DFT-r2SCAN predicts that orthorhombic perovskite gadolinium orthogallate has a dE_g/dP of 56.9 meV/GPa, a calculated derivative of the band gap with respect to ln V of -11.2 eV, a calculated logarithmic volume derivative of the minimum direct bandgap of -11.9 eV, a d(log moment)/d(log volume) of 0.02 and a hydrostatic bulk modulus of 196 GPa. r2SCAN+rVV10 gives C8H4F3N (P21/c) a Vzz(N) of -8.05 ×10²¹ V/m², a nitrogen electric field gradient (EFG) asymmetry parameter of 0.08, an abs(CQ) for N of 3.98 MHz and a position of the highest-frequency peak in the nitrogen NQR spectrum of 3.06 MHz. r2SCAN+rVV10 gives As1 N1 Sr4 Te1 (Cmcm) a ΔE_hull of 13 meV atom⁻¹, a cohesive energy Ec of 3.97 eV per atom, a density of 4.57 g/cm3 and a formation energy E_f calculated with spin–orbit coupling (SOC) of -1.381 eV per atom. DFT-r2SCAN gives Ca2Pd4InSn3 (P-4m2) a n(Pd 4d) per atom summed over filled states of 9.4, an occupied Pd 4d band center relative to the Fermi level of -3.31 eV, a n(In 5s) per atom summed over filled states of 1.2, an occupied In 5s band center relative to the Fermi level of -5.75 eV, a n(In 5p) per atom summed over filled states of 2.3 and an occupied In 5p band center relative to the Fermi level of -3.00 eV. DFT-r2SCAN predicts that Sc2Ti2O5S2 (I4/mmm) has a stiffness matrix element C11 of 270 GPa, a stiffness matrix element C12 of 88.3 GPa, a stiffness matrix element C13 of 115 GPa, a stiffness matrix element C33 of 228 GPa, a stiffness matrix element C44 of 47.9 GPa and a stiffness matrix element C66 of 101 GPa. DFT-r2SCAN gives lanthanum yttrium sulfide (LaYS3) (P21/m) a me* of 0.52 m₀. DFT-r2SCAN gives silver zinc fluoride (Ag7ZnF12) (R-3) a ρλ along the worst axis of 108 ×10⁻¹⁶ Ω m² and a degree of spin polarization of the current of -100 %. r2SCAN+rVV10 predicts that Ba2 Ge1 Sb2 (P21/c) has a valence-band separation Ev1 − Ev2 of 0.20 eV. DFT-r2SCAN gives manganese rhodium germanide (MnRh4Ge2) (R-3m) a ρλ along the worst axis of 39.5 ×10⁻¹⁶ Ω m². DFT-r2SCAN predicts that Al2 C1 S1 (I-42d) has a B0 of 121 GPa. r2SCAN+rVV10 predicts that the La-Sn-Bi compound La4SnBi2 (I-42d) has a plasma frequency ωp of 1.49 eV, a Fermi velocity vF (rms) of 1.94 ×10⁵ m/s, a ρ0 × λ of 46.4 ×10⁻¹⁶ Ω m², a lowest plasma frequency ωp of 1.38 eV, a maximum plasma energy ħω_p of 1.54 eV and a resistivity × MFP along the best axis of 43.1 ×10⁻¹⁶ Ω m². DFT-r2SCAN predicts that the Nb-V-Rh compound Nb5VRh2 (P-4m2) has a μ_0M_s of 0.045 T and a spin polarisation P(EF) of 7 %. DFT-r2SCAN predicts that erbium platinum germanide (ErPtGe2) (Immm) has a n(Er 5d) per atom summed over filled states of 2.1, an occupied Er 5d band center relative to the Fermi level of -3.22 eV, a n(Pt 5d) per atom summed over filled states of 8.9, an occupied Pt 5d band center relative to the Fermi level of -4.53 eV, a n(Ge 4s) per atom summed over filled states of 1.4 and an occupied Ge 4s band center relative to the Fermi level of -9.35 eV. DFT-r2SCAN gives the Ba-Sr-In-Al compound Ba4SrInAl5 (P-6m2) a plasma frequency ωp of 2.36 eV, a Fermi velocity vF (rms) of 3.01 ×10⁵ m/s, a ρ0 × λ of 29.9 ×10⁻¹⁶ Ω m², a lowest plasma frequency ωp of 2.30 eV, a maximum plasma energy ħω_p of 2.48 eV and a resistivity × MFP along the best axis of 27.6 ×10⁻¹⁶ Ω m². r2SCAN+U predicts that LiMo3O4(PO4)3 (P-1) has an average atomic basin volume of lithium from Bader analysis of 4.0 Å3, an average atomic basin volume of molybdenum from Bader analysis of 9.9 Å3, an average atomic basin volume of phosphorus from Bader analysis of 2.7 Å3 and an average atomic basin volume of oxygen from Bader analysis of 15.6 Å3. DFT-r2SCAN gives TlNpF5 (Immm) a dNN(Np–F) of 2.11 Å and a dNN(Tl–F) of 2.71 Å.